BLYP predicts that a Sr-for-Nb substitution (Sr_Nb) in cubic SnNb3 (1 out of 24) has a DOS near E_F (about ±0.4 eV) of 1.090 states/eV per atom.
r2SCAN predicts that HfZrTa4 (F-43m) has a cell parameter a of 7.834 Å.
PBEsol predicts that the (010) face of PtBa6S5 (C2/m) (film 6.7 angstroms in thickness) has a surface energy σ of 0.79 J/m2.
r2SCAN gives Al4Co2Ru3Nb (P4mm) (remark: without LO-TO splitting) a maximum zone-center phonon frequency (no LO-TO splitting) of 400 cm^-1.
HSE06 predicts that a neutral Ar interstitial in SrGe2 (Pnma) (24-atom cell, Ge-rich) (remark: doubtful: it includes the strain energy of another functional's geometry) has an E_f of 3.94 eV.
r2SCAN+rVV10+SOC predicts that neutral antisite Pt on the Hf sublattice (Pt_Hf) in PtV3Hf2 (R-3m) (24 atoms/cell) has a DOS near E_F (about ±0.4 eV) of 0.978 states/eV per atom.
PBEsol gives a Ga-for-Al substitution (Ga_Al) in AlW2TiC2 (P63/mmc) (1 out of 8) a DOS near E_F (about ±0.4 eV) of 0.413 states/eV per atom.
PBEsol predicts that Se substituting for Te (site 1 of 5) in Ge8S3Te5 (Pm) (1 in 10) (remark: doubtful) has a substitution energy E_sub of -0.28 eV.